Simulation summary

Crystal & Space group & Functional & Remark & V/N [A^3/atom] \\
\hline
tetragonal CaRhNiPb2 & I-4m2, No. 119 & SevenNet-l3i5 (machine-learned potential) & doubtful: it relaxed to a cell whose proportions differ from the given one's by over 8% & 23 \\